Calculated properties

LAK on r2SCAN geometries gives an O atom (bonded to 4 In; to 3 In and 1 Zn without the defect; 3.45 Å from the defect) at an O vacancy holding one H (charge -1; as H on metal; the missing O was bonded to 2 In and 1 Zn; nearest metals In at 1.4 Å, In at 2.0 Å, Zn at 3.1 Å, Zn at 3.2 Å and In at 3.7 Å) in amorphous In-Zn oxide (In:Zn = 2:1) (remark: such values missed their lab check; a learned potential made the glass; metals trap two of the electrons, and in HSE06 such forms are almost never as stable as charge +1; includes a lasting rearrangement of the glass; the sign means little, as η is near 1) a ¹⁷O QCC (C_Q) of -2.07 MHz. HSE06 on r2SCAN geometries gives an O atom (bonded to 2 Ga and 1 Zn; 3.52 Å from the defect) at interstitial H (charge +1; as a hydroxyl; nearest metals Zn at 2.4 Å, Zn at 2.4 Å, Zn at 2.6 Å, Ga at 2.7 Å and Zn at 2.7 Å) in amorphous Ga-Zn-O with Ga:Zn = 1:1 (remark: such values missed their lab check; a learned potential made the glass; includes a lasting rearrangement of the glass) a ¹⁷O QCC (C_Q) of 6.09 MHz. LAK on r2SCAN geometries predicts that an O atom (bonded to 3 Ga at 1.86 to 2.02 Å) in amorphous In-Ga-O with In:Ga = 1:1 (defect-free quenched configuration #5) (remark: such values missed their lab check; a learned potential made the glass) has a ¹⁷O QCC (C_Q) of 4.30 MHz. HSE06 on r2SCAN geometries predicts that an O atom (bonded to 4 Ga; 2.57 Å from the defect) at interstitial H (charge +1; as a hydroxyl; nearest metals Ga at 2.4 Å, Ga at 2.4 Å, Ga at 2.6 Å, Ga at 2.7 Å and Ga at 3.4 Å) in amorphous Ga$_2$O$_3$ (a-Ga$_2$O$_3$) (remark: such values missed their lab check; a learned potential made the glass) has a ¹⁷O QCC (C_Q) of 2.86 MHz. HSE06 on r2SCAN geometries predicts that an O atom (bonded to 4 Zn; 3.24 Å from the defect) (the lower in coupling of 2 such) at an O vacancy (charge 0; the missing O was bonded to 4 Zn; nearest metals Zn at 1.5 Å, Zn at 1.5 Å, Zn at 1.9 Å, Zn at 2.4 Å and Zn at 3.4 Å) in amorphous Ga-Zn-O with Ga:Zn = 1:5 (remark: such values missed their lab check; a learned potential made the glass) has a ¹⁷O QCC (C_Q) of 1.65 MHz. HSE06 on r2SCAN geometries predicts that an O atom (bonded to 3 Ga; 3.26 Å from the defect) at an O vacancy with two H 4.2 and 7.2 Å away (charge +2; as one H on metal and a hydroxyl; the missing O was bonded to 3 Ga; the metals nearest to the vacant site are Ga at 1.9 Å, Ga at 2.2 Å, Ga at 2.3 Å, Ga at 3.0 Å and Ga at 3.0 Å) in amorphous In-Ga oxide (In:Ga = 1:5) (remark: such values missed their lab check; a learned potential made the glass) has a ¹⁷O QCC (C_Q) of 5.37 MHz. HSE06 on r2SCAN geometries gives an O atom (bonded to 1 Ga and 3 Zn; 3.39 Å from the defect) at an O vacancy (charge 0; the missing O was bonded to 3 Ga; nearest metals Ga at 1.4 Å, Ga at 2.2 Å, Ga at 2.8 Å, Zn at 3.3 Å and Ga at 3.3 Å) in amorphous Ga-Zn-O with Ga:Zn = 2:1 (remark: such values missed their lab check; a learned potential made the glass) a ¹⁷O QCC (C_Q) of -2.29 MHz. HSE06 on r2SCAN geometries predicts that an O atom (bonded to 2 Ga and 1 Zn; 2.75 Å from the defect) at an O vacancy (charge 0; the missing O was bonded to 1 In, 1 Ga and 2 Zn; nearest metals In at 1.6 Å, Ga at 1.9 Å, Zn at 2.1 Å, Zn at 2.1 Å and Zn at 3.5 Å) in amorphous 1:3:6 indium-gallium-zinc oxide (remark: such values missed their lab check; a learned potential made the glass) has a ¹⁷O QCC (C_Q) of 5.23 MHz. HSE06 on r2SCAN geometries gives an O atom (bonded to 1 In, 1 Ga and 1 Zn; 3.86 Å from the defect) at interstitial H (charge -1; as H on metal; nearest metals Zn at 1.6 Å, Ga at 1.7 Å, Ga at 3.2 Å, Ga at 3.5 Å and Zn at 3.6 Å) in amorphous 2:3:1 indium-gallium-zinc oxide (remark: such values missed their lab check; a learned potential made the glass; usually not the lowest form at this charge) a ¹⁷O QCC (C_Q) of 5.45 MHz. LAK on r2SCAN geometries predicts that an O atom (bonded to 3 In and 1 Zn; 3.92 Å from the defect) at interstitial H (charge -1; as a hydroxyl; nearest metals In at 2.6 Å, In at 2.6 Å, In at 2.6 Å, Ga at 2.7 Å and Zn at 2.9 Å) in amorphous 5:1:6 indium-gallium-zinc oxide (remark: such values missed their lab check; a learned potential made the glass; it may ionize in a larger cell; metals trap two of the electrons, and in HSE06 such forms are almost never as stable as charge +1; includes a lasting rearrangement of the glass) has a ¹⁷O QCC (C_Q) of 2.64 MHz. r²SCAN predicts that an O atom (bonded to 1 In and 2 Ga; 2.34 Å from the defect) at an O vacancy holding one H (charge -1; as H on metal; the missing O was bonded to 2 In and 1 Ga; nearest metals In at 1.6 Å, Ga at 1.8 Å, In at 2.5 Å, Ga at 3.1 Å and Ga at 3.3 Å) in amorphous In-Ga-O with In:Ga = 1:2 (remark: such values missed their lab check; a learned potential made the glass; metals trap two of the electrons, and in HSE06 such forms are almost never as stable as charge +1) has a ¹⁷O QCC (C_Q) of 5.95 MHz and an asymmetry parameter of the nuclear quadrupole interaction of 0.27. HSE06 on r2SCAN geometries gives an O atom (bonded to 1 In and 3 Zn; 2.84 Å from the defect) at an O vacancy with one H 4.2 Å away (charge -1; as H on metal; the missing O was bonded to 1 In and 3 Zn; the metals nearest to the vacant site are Ga at 1.5 Å, In at 1.8 Å, Zn at 2.5 Å, Zn at 2.6 Å and Zn at 3.3 Å) in amorphous 1:1:4 indium-gallium-zinc oxide (remark: such values missed their lab check; a learned potential made the glass; metals trap two of the electrons, and in HSE06 such forms are almost never as stable as charge +1) a ¹⁷O QCC (C_Q) of -1.78 MHz. r²SCAN gives an O atom (bonded to 3 In; 3.37 Å from the defect) at interstitial H (charge -1; as a hydroxyl; nearest metals In at 2.4 Å, In at 2.7 Å, In at 2.8 Å, Ga at 2.9 Å and In at 3.4 Å) in amorphous 10:1:1 indium-gallium-zinc oxide (remark: such values missed their lab check; a learned potential made the glass; the structure isn't a minimum in HSE06; it may ionize in a larger cell; metals trap two of the electrons, and in HSE06 such forms are almost never as stable as charge +1; includes a lasting rearrangement of the glass; the sign means little, as η is near 1) a ¹⁷O QCC (C_Q) of 3.26 MHz and an asymmetry parameter of the nuclear quadrupole interaction of 0.98. HSE06 on r2SCAN geometries gives an O atom (bonded to 2 In and 1 Ga; 3.11 Å from the defect) at interstitial H (charge -1; as a hydroxyl; nearest metals In at 2.6 Å, Ga at 2.7 Å, In at 2.8 Å, Ga at 2.8 Å and In at 2.8 Å) in amorphous 2:2:1 indium-gallium-zinc oxide (remark: such values missed their lab check; a learned potential made the glass; metals trap two of the electrons, and in HSE06 such forms are almost never as stable as charge +1; includes a lasting rearrangement of the glass) a ¹⁷O QCC (C_Q) of 4.82 MHz. HSE06 on r2SCAN geometries predicts that an O atom (bonded to 2 In and 1 Ga; 3.00 Å from the defect) at an O vacancy (charge +2; the missing O was bonded to 3 In and 1 Ga; nearest metals In at 2.3 Å, In at 2.4 Å, Ga at 2.4 Å, In at 2.5 Å and Ga at 3.7 Å) in amorphous 3:2:1 indium-gallium-zinc oxide (remark: such values missed their lab check; a learned potential made the glass) has a ¹⁷O QCC (C_Q) of 5.47 MHz. LAK on r2SCAN geometries gives an O atom (bonded to 2 Ga and 1 Zn; 3.99 Å from the defect) at an O vacancy with one H 2.6 Å away (charge -1; as H on metal; the missing O was bonded to 1 In and 2 Ga; the metals nearest to the vacant site are Ga at 1.4 Å, In at 1.9 Å, Ga at 2.1 Å, Zn at 3.1 Å and Ga at 3.4 Å) in amorphous 1:4:1 indium-gallium-zinc oxide (remark: such values missed their lab check; a learned potential made the glass; metals trap two of the electrons, and in HSE06 such forms are almost never as stable as charge +1) a ¹⁷O QCC (C_Q) of 5.26 MHz. HSE06 on r2SCAN geometries gives an O atom (bonded to 4 In; 2.61 Å from the defect) at an O vacancy holding one H (charge -1; as H on metal; the missing O was bonded to 2 In and 1 Ga; nearest metals In at 1.8 Å, In at 1.8 Å, Ga at 2.1 Å, In at 3.1 Å and Ga at 3.2 Å) in amorphous 4:2:3 indium-gallium-zinc oxide (remark: such values missed their lab check; a learned potential made the glass; it may ionize in a larger cell; metals trap two of the electrons, and in HSE06 such forms are almost never as stable as charge +1) a ¹⁷O QCC (C_Q) of 1.99 MHz. LAK on r2SCAN geometries gives an O atom (bonded to 4 Zn; 3.64 Å from the defect) at an O vacancy holding one H (charge -1; as H on metal; the missing O was bonded to 1 In, 1 Ga and 2 Zn; nearest metals In at 1.6 Å, Ga at 1.6 Å, Zn at 2.5 Å, Ga at 2.9 Å and Zn at 2.9 Å) in amorphous 1:1:2 indium-gallium-zinc oxide (remark: such values missed their lab check; a learned potential made the glass; metals trap two of the electrons, and in HSE06 such forms are almost never as stable as charge +1) a ¹⁷O QCC (C_Q) of 2.96 MHz. r²SCAN predicts that an O atom (bonded to 1 In and 3 Zn; 3.33 Å from the defect) at an O vacancy (charge 0; the missing O was bonded to 1 In, 1 Ga and 2 Zn; nearest metals Zn at 1.6 Å, Zn at 1.6 Å, In at 2.0 Å, Ga at 2.3 Å and Zn at 3.3 Å) in amorphous In-Ga-Zn oxide (In:Ga:Zn = 2:1:3) (remark: such values missed their lab check; a learned potential made the glass) has a ¹⁷O QCC (C_Q) of 2.93 MHz and an asymmetry parameter of the nuclear quadrupole interaction of 0.39. LAK on r2SCAN geometries gives an O atom (bonded to 3 In and 1 Zn; 2.78 Å from the defect) at an O vacancy holding one H (charge +1; as H on metal; the missing O was bonded to 2 In and 2 Zn; nearest metals Zn at 2.0 Å, In at 2.2 Å, Zn at 2.3 Å, In at 2.4 Å and In at 2.8 Å) in amorphous In-Zn oxide (In:Zn = 1:5) (remark: such values missed their lab check; a learned potential made the glass) a ¹⁷O QCC (C_Q) of -2.01 MHz. r²SCAN predicts that an O atom (bonded to 1 In and 2 Ga; to 2 In and 2 Ga without the defect; 3.93 Å from the defect) at interstitial H (charge -1; as a hydroxyl; nearest metals Ga at 2.5 Å, In at 2.6 Å, In at 2.7 Å, Ga at 2.8 Å and In at 3.5 Å) in amorphous In-Ga-O with In:Ga = 2:1 (remark: such values missed their lab check; a learned potential made the glass; it may ionize in a larger cell; metals trap two of the electrons, and in HSE06 such forms are almost never as stable as charge +1) has a ¹⁷O QCC (C_Q) of 4.02 MHz and an asymmetry parameter of the nuclear quadrupole interaction of 0.57. r2SCAN with semicore states predicts that an O atom (bonded to 2 Ga and 1 Zn at 1.82 to 1.98 Å) in amorphous Ga-Zn-O with Ga:Zn = 5:1 (defect-free quenched configuration #8) (remark: such values missed their lab check; a learned potential made the glass) has a ¹⁷O QCC (C_Q) of 4.69 MHz. r²SCAN predicts that an O atom (bonded to 1 In and 3 Zn; 3.00 Å from the defect) at an O vacancy holding one H (charge -1; as H on metal; the missing O was bonded to 2 In and 2 Zn; nearest metals Zn at 1.9 Å, In at 1.9 Å, Zn at 2.1 Å, In at 2.4 Å and Zn at 2.7 Å) in amorphous In-Zn-O with In:Zn = 1:3 (remark: such values missed their lab check; a learned potential made the glass; it may ionize in a larger cell; metals trap two of the electrons, and in HSE06 such forms are almost never as stable as charge +1) has a ¹⁷O QCC (C_Q) of 2.56 MHz and an asymmetry parameter of the nuclear quadrupole interaction of 0.29. r²SCAN gives an O atom (bonded to 3 In and 1 Zn; 3.90 Å from the defect) at an O vacancy (charge +2; the missing O was bonded to 2 In and 2 Zn; nearest metals In at 2.0 Å, In at 2.2 Å, Zn at 2.6 Å, Zn at 2.9 Å and Zn at 3.1 Å) in amorphous 3:1:1 indium-gallium-zinc oxide (remark: such values missed their lab check; a learned potential made the glass; includes a lasting rearrangement of the glass) a ¹⁷O QCC (C_Q) of 3.22 MHz and an asymmetry parameter of the nuclear quadrupole interaction of 0.39.